Computed values

We ran MS-B86bl on a (100) slab of Ga₂Al₃As₃Sb₂ [Imm2] (t_film = 4.1 Å) and found that its ionization potential (IP) is 4.95 eV.
When a (010) slab of ScIn₄N₅ [Cm] (t_film = 7.0 Å) is calculated with r2SCAN, the ionization potential (IP) is 4.91 eV.
When an atomically thin sheet of CoO₈Cl₂ is calculated with MS1, the ionization potential (IP) is 8.12 eV.
When a (010) slab of InGaAl₃P₅ [Imm2] (t_film = 7.8 Å) is calculated with r2SCAN, the ionization potential (IP) is 5.68 eV.
When the (010) surface of InAl4As3Sb2 [Imm2] (8.4 Å film) is calculated with HSE06, the ionization potential (IP) is 5.33 eV.
We ran mBEEF on a (100) slab of Rb₂HgGeSe₄ [I4̄] (t_film = 3.9 Å) and found that its ionization potential (IP) is 5.61 eV.
We ran WC on the (001) surface of CaMgGe [Pnma] (16.6 Å film) and found that its ionization potential (IP) is 2.54 eV.
We ran r2SCAN on a (101) slab of GeSi₄ [I4₁/amd] (H-capped slab of thickness 11.5 Å) and found that its ionization potential (IP) is 4.73 eV.
When a (100) slab of Cu₂SiS₃ [Cmc2₁] (t_film = 16.2 Å) is calculated with PBEsol, the ionization potential (IP) is 5.12 eV.
We ran r2SCAN on the (100) surface of CdHg2Zn2Te5 [C2] (10.0 Å film) and found that its ionization potential (IP) is 5.55 eV.
We ran HISS on an atomically thin sheet of GeAsSe [C2/m] (2 layers thick) and found that its ionization potential (IP) is 5.45 eV.
We ran r2SCAN on a (100) slab of In₂BP₃ [I4̄m2] (t_film = 3.7 Å) and found that its ionization potential (IP) is 4.76 eV.